crystal & system & theory & remark & result \\
\hline
a Si dangling bond (backed by two O and one Si) near the interface of SiO2 on Si(110) & 1.4 Å into the amorphous SiO2 from interface 1, total charge 0, reaction: Si• + HF → Si-F + H & r²SCAN+rVV10 + transition-state theory with a kT/h prefactor & one path at one site in one model; the released atom ends up bonded, not free; more than one step, with one saddle converged; not checked against measurements & log10 of the ZPE-corrected forward rate constant in s⁻¹ at 125 °C 10.9; log10 of the ZPE-corrected forward rate constant in s⁻¹ at 400 °C 11.9; decadic logarithm of the ZPVE-corrected rate constant of the reverse reaction in s⁻¹ at 125 °C -6.0; decadic logarithm of the ZPVE-corrected rate constant of the reverse reaction in s⁻¹ at 400 °C 2.0 \\
thermal ALD of CoSi2 on Si-terminated CoSi2(111) using Co(iPr-dad)2 followed by Si2H6 & doses: 10 Pa for 2 s then 100 Pa for 10 s, with 5 s purges, iPr-dad: 1,4-diisopropyl-1,4-diazabutadiene & a mean-field microkinetic model on optB88-vdW//rev-vdW-DF2 (worse than guessing on published processes) & this model missed its lab check; growth from the precursor alone may be false; the model has no sink for the precursor's carbon, so any that stays limits growth; no growth of CoSi2, with solid SiC favoured; that may be false, as this functional puts deposition too far uphill & net growth per cycle (GPC) of Co at 100 °C 0.00 atoms/nm²; net growth per cycle (GPC) of Si at 100 °C 0.00 atoms/nm² \\
an isolated pair of neutral Al and Se atoms & lowest electronic state found, relative to the separate atoms & scalar-relativistic MP2 & not checked against measurements & interaction energy at a separation of 2 Å -3.587 eV \\
pristine (001) facet of C54-type TiSi2 & surface Ti atom (bonded to 8 Si, and to C of the adsorbate; level with the adsorbate-free surface's top heavy atom) beside intact adsorbed W(CO)6, adsorbed at a surface density of 0.64 × 10¹⁴ per cm² & r²SCAN+rVV10 & the thin slab distorts; the surface is metastable, as it has a lower form; at best metastable, as a reacted form is lower & length of the shortest titanium–silicon bond 2.56 Å; Ti-Si bond length (max) 2.89 Å; Ti–C(ads) bond length 2.44 Å \\